Simulation summary

Task: estimate the r²SCAN+rVV10//rev-vdW-DF2 result for the reaction Al(CH3)3* → Al(CH3)2* + CH3* on Mo(110) precovered with 10.7 F per nm² (1.12 nm² cell) (remark: the same calculation in rev-vdW-DF2 missed its lab check on clean surfaces' barriers; the layer has a lower arrangement that the search missed; the saddle has no imaginary mode on a rigid slab; the layer rearranges into a higher form than its reference, and a lower one may exist).
Answer: transition-state energy referenced to the vapour-phase reactant -1.48 eV